First-principles data

Ba3InHf2O9 in P-3m1 was studied in DFT (r2SCAN), where its states at the Fermi level equals 0.50 per eV per atom.

Ta2FeSi2 in C2/m was studied in DFT (r2SCAN), where its largest spin moment within a sphere equals 0.77 μB.

C12H16N2O4S2 in P2_1 was studied in r2SCAN+rVV10, where its energy of formation equals -0.3 eV per atom.

Within DFT (r2SCAN), YAgO2 in P63/mmc is found to have an electron mass (in the ab plane) of 0.98 m_e and an electron mass (along c) of 0.39 m_e.